DFT-LDA gives a (101)-oriented surface of TiV4Si3 [I4/mcm, tetragonal] (film thickness 10.6 Å) a density of states within about 0.2 eV of the Fermi energy of 0.882 states/eV per atom.